At the transition-state theory on rev-vdW-DF2//r²SCAN+rVV10 (no better than guessing on published processes) level, the initial uptake of bis(acetylacetonato)dicarbonylruthenium with no inhibitor on amorphous Si3N4 with 4.3 NH2 and 4.3 NH per nm² versus amorphous SiO2 with 4.1 OH per nm² (precursor at 10 Pa) (remark: this method missed its lab check on sticking probabilities; first steps on ideal surfaces, not a film's selectivity; one patch of a glass that a learned potential made; the limits are for a further step that takes 1 s or no time; the slab has a lower form; this approach missed its lab check on selectivity; uptake on Si3N4 may be too low; uptake on SiO2 is rough) shows a lower limit of log10 of the uptake rate on Si3N4 over that on SiO2 (150 °C) of -7.1 and a upper limit of log10 of the uptake rate on Si3N4 over that on SiO2 (150 °C) of -1.2.